First-principles data

alpha-Al2O3 (space group R-3c) | DD-r²SCANH | smallest vertical gap relative to the band gap Eg, both from DD-r2SCANH 0.00 eV